First-principles data

HSE06 gives nitrogen on the carbon site complexed with a carbon vacancy defect in 4H-CSi in P6_3mc (on the hexagonal site of C and the quasi-cubic site of C, net spin 0 μB at charge +3 and 1 μB at charge +2, in a metastable form at charge +2) (remark: the pair isn't bound at some charges; such energies were too low in their lab check) a vertical photoluminescence energy for electron capture at charge +3 of 1.41 eV, a Franck-Condon photoionization energy for electron release from charge +2 of 2.60 eV, a vertical emission energy for recombination of a valence band hole with the defect in charge state +2 of 0.54 eV and a vertical hole photoionization energy of the defect in charge state +3 of 1.73 eV.

r2SCAN+rVV10 gives Ga-doped antipolar orthorhombic Pbca ZrO2 with 12.5% Ga on the cation sites and 3.12% charge-compensating O vacancies on the O sites (clamped to the polar phase's (111) plane at 0% biaxial strain, in its own lowest orientation, one quasi-random Zr28Ga4O62 cell) (remark: not checked against measurements) a calculated band gap (counting any defect levels) of 4.15 eV.

HSE06 predicts that Ga on As's site near the interface of Al2O3 on As-terminated GaAs(001) (3.4 Å into the GaAs from interface 2, the lower As-terminated (001) face of GaAs against Al2O3, at a site bonded to 4 Ga) (remark: one site in one model) has a net magnetic moment (spin only) in charge state -1 of 1 μB, a closest-neighbor bond length of the Ga atom, to another Ga, charge state -1 of 2.435 Å, a q_IAO(Ga), charge state -1 of -0.26 e and a largest Hirshfeld-projected spin on any one atom, an Ga atom, charge state -1 of 0.23 μB.

HISS gives O on N's site with added H near the interface of Al2SiO5 on GaN(0001) (4.1 Å into the GaN from interface 1, the Ga face, (0001), of GaN against Al2SiO5) (remark: one site in one model; a metastable level in HSE06; the same calculation in HSE06 missed its lab check) a +1/0 trap level above the GaN valence band edge of 1.69 eV.

HSE06 gives carbon on the oxygen site complexed with carbon on the silicon site in α-quartz O2Si (in its lowest form at each charge) (remark: depends on the cell's size; not checked against measurements) a lowest eigenvalue of the elastic dipole tensor in charge state 0 (positive for lattice expansion) of -14.2 eV, an intermediate eigenvalue of the elastic dipole tensor in charge state 0 (positive for lattice expansion) of -0.5 eV and a maximum eigenvalue of the elastic dipole tensor P_ij for q = 0 (positive = expansive) of 7.4 eV.

HISS predicts that palladium on the indium site in zinc-blende InP in F-43m (net spin 3 μB at charge 0 and 2 μB at charge -1) (remark: the spin is unsure; from an extrapolated curve; such barriers missed their lab check, and real ones can be far lower) has a classical barrier for electron capture at charge state 0 (configuration-coordinate diagram) of 0.72 eV.

HSE06 predicts that Mn on Ga's site next to a vacancy of N in wurtzite GaN in P63mc (in its lowest form at each charge) (remark: not checked against measurements) has a lowest eigenvalue of the elastic dipole tensor in charge state 0 (positive for lattice expansion) of -0.4 eV, an intermediate eigenvalue of the elastic dipole tensor in charge state 0 (positive for lattice expansion) of -0.3 eV and a maximum eigenvalue of the elastic dipole tensor P_ij for q = 0 (positive = expansive) of 0.1 eV.

HSE06 on r2SCAN geometries predicts that a Zn atom (bonded to 4 O; 2.34 Å from the defect) at an O vacancy with one H 2.4 Å away (charge -1; as H on metal; the missing O was bonded to 2 In, 1 Ga and 1 Zn; the metals nearest to the vacant site are In at 1.7 Å, Ga at 1.9 Å, Zn at 2.3 Å, In at 2.6 Å and Zn at 3.4 Å) in amorphous oxide with a metal composition of In:Ga:Zn = 1:3:6 (remark: such values missed their lab check; a learned potential made the glass; it may ionize in a larger cell; metals trap two of the electrons, and in HSE06 such forms are almost never as stable as charge +1) has a ⁶⁷Zn quadrupole coupling C_Q (eQV_zz/h) of 40.4 MHz.

rev-vdW-DF2 predicts that CH2CHCH on the Si-terminated RhSi(011) surface (MnP type, axes b < a < c) with a precoverage of 10.1 Si per nm² (1.58 nm² cell) (remark: this method missed its lab check on clean surfaces; the search may have missed a lower arrangement of the layer) has a formation energy relative to CH4(g) and H2(g) of 2.05 eV and a change in adsorption energy relative to the clean surface (positive = weaker binding) of -0.51 eV.

PBEsol (partly with r2SCAN force constants) + T-matrix gives cadmium on the magnesium site in periclase (MgO) (neutral) (remark: not checked against measurements) a minimum resonant phonon-scattering frequency, sharp or broad, from the phase shifts δ(ω) of 4.2 THz.

HSE06 gives Ca on Al's site next to Hf on Al's site in wurtzite AlN in P63mc (charge +1, spin 1/2, about C1 symmetry, nucleus: N with 4 Al at 1.85 to 1.90 Å, 2.76 Å from the atom with the most spin) a ¹⁴N HFC principal value A_ii (lowest in magnitude) of 0.70 MHz, a ¹⁴N HFC principal value A_ii (second largest in magnitude) of 0.72 MHz, a ¹⁴N hyperfine A-tensor eigenvalue with the largest absolute value of 12.1 MHz and a core-polarization correction to the ¹⁴N Fermi-contact hyperfine coupling of -3.63 MHz.

HSE06 gives calcium on the aluminum site complexed with nitrogen on the oxygen site in alpha-Al2O3 in R-3c (charge +1, spin 1/2, about C1 symmetry, nucleus: Ca with 5 O at 2.09 to 2.50 Å and 1 N at 2.40 Å, part of the defect, 2.4 Å from the atom with the most spin) (remark: this charge is never the stable one; the isotropic part lacks core polarization) a ⁴³Ca Fermi contact coupling of 1.26 MHz and an anisotropic ⁴³Ca hyperfine constant b (A∥ = a + 2b) of -0.15 MHz.

HSE06 predicts that hafnium on the zirconium site complexed with titanium on the zirconium site in baddeleyite (O2Zr) (charge -1, spin 1/2, about C1 symmetry, nucleus: Zr with 7 O at 2.06 to 2.29 Å, 3.43 Å from the atom with the most spin) has a site spin magnetisation (Voronoi-cell integration) of 0.003 electrons, a spin-up minus spin-down s occupation in the atom's PAW sphere of 0.001 electrons and a d-projected spin magnetization within the atom's PAW sphere of 0.002 electrons.

HSE06 predicts that yttrium on the hafnium site complexed with zirconium on the hafnium site in polar orthorhombic HfO2 in Pca2_1 (charge 0, spin 1/2, about C1 symmetry, nucleus: Hf with 7 O at 2.02 to 2.22 Å, 2.2 Å from the atom with the most spin) (remark: the electron may be partly the host's own; the isotropic part lacks core polarization) has a smallest-magnitude principal value of the ¹⁷⁷Hf hyperfine tensor of -20.9 MHz, an intermediate-magnitude principal value of the ¹⁷⁷Hf hyperfine tensor of -22.3 MHz and a hafnium-177 hyperfine interaction tensor eigenvalue farthest from zero of -24.0 MHz.

r2SCAN+rVV10 predicts that a slab model of the orthorhombic Pca21 Hf0.5Zr0.5O2 (010) surface (free-standing, 6 cation layers) (polar axis c, Hf and Zr in alternate planes, 2×1 cell, bare, doped with 1 Ge for Hf per 53 Å² cell, dopants in the middle layers) (remark: not checked against measurements) has a mean change on doping in the bond vectors of cation layer 1, counted from the surface, mean of both faces of 0.10 Å, a mean change on doping in the bond vectors of cation layer 2, counted from the surface, mean of both faces of 0.21 Å and a mean change on doping in the bond vectors of cation layer 3, counted from the surface, mean of both faces of 0.41 Å.

harmonic transition-state theory on r2SCAN+rVV10//rev-vdW-DF2 predicts that the reaction BH3* → BH2* + H* on Ir(111) precovered with 1.9 hfac per nm² (1.61 nm² cell, hfac: hexafluoroacetylacetonate) (remark: the same calculation in rev-vdW-DF2 missed its lab check on clean surfaces' barriers; no saddle was found on the path) has a log10 of the forward rate constant in s⁻¹ at 200 °C of 12.5, a log10 of the forward rate constant in s⁻¹ at 300 °C of 12.9, a log10 of the forward rate constant in s⁻¹ at 400 °C of 13.1 and a log₁₀(k_−1/s⁻¹), reverse step, per site with θ = 1 for each reacting adsorbate, T = 300 °C of 12.7.